SnGeSeTe (Pmn2_1, orthorhombic), +1% [001] uniaxial strain by rev-vdW-DF2 -> d_max from Sn to its first coordination shell 2.847 Å, mean transverse strain ε_trans -0.327 %
In3Mg (Pm-3m, cubic) by SCAN -> theoretical band-gap energy 0.00 eV
BiSbSeTe2, freestanding sheet by DFT-PBEsol -> E_vac − E_CBM 4.50 eV
Mg2BaP2 (P-3m1, trigonal), +1.2% biaxial strain parallel to (10-10) by MACE-MPA-0+D3(BJ) (machine-learned potential) -> E_strain 2.605 meV atom⁻¹, average in-plane stress (tensile positive) 1.416 GPa
YScInN3 (I4mm), -2% biaxial strain in the (100) plane by HSE03 -> theoretical band-gap energy 1.39 eV
InGa3Se4 (P3m1), +2% biaxial strain in the (0001) plane by PET-OMat-S+D3(BJ) (machine-learned potential) -> volume per atom 26.3 A^3/atom
Cu3AgCo (Imm2, orthorhombic) by EAM (force field) (remark: doubtful: it relaxed to a cell whose proportions differ from the given one's by over 8%) -> B_0 126 GPa
ordered W0.75Mo0.25Se2 (Imm2, orthorhombic), -0.5% biaxial strain parallel to (001) by optB88-vdW -> theoretical band-gap energy 0.80 eV
MoGeSi (Pnma, orthorhombic), +1.2% biaxial strain parallel to (001) by DFT-PBEsol -> theoretical band-gap energy 0.00 eV
HgCdMg2Te4 (Cm, monoclinic) by PET-OMat-S (machine-learned potential) -> volume per atom 35.5 A^3/atom
GaInCu2O4 (C2/m, monoclinic), at 7.5 GPa by DFT-r2SCAN -> conduction-band effective mass 0.49 m_0
Al5Ni (P4/mmm, tetragonal) by DFT-PBE -> ρλ along the c-axis 11.03 10⁻¹⁶ Ω m²
Al4TeSeS2 (P3m1, trigonal) by PET-MAD-S 1.6+D3(BJ) (machine-learned potential) -> heat of formation -0.79 eV atom⁻¹
ordered Ge0.25Si0.75O2 (Cmmm, orthorhombic), +1.6% biaxial strain parallel to (001) by rigid-ion Morse (force field) -> E_strain 5.516 meV atom⁻¹, average in-plane stress (tensile positive) 6.111 GPa
ordered PbGe0.5Si0.5 (R3m, rhombohedral) by PET-OMat-S (machine-learned potential) -> volume per atom 32.3 A^3/atom
ordered Ge0.5Si0.5S2 (I-4, tetragonal) by DFT-PBEsol (remark: doubtful) -> harmonic average of the effective mass of holes over crystal directions 1.105 m_0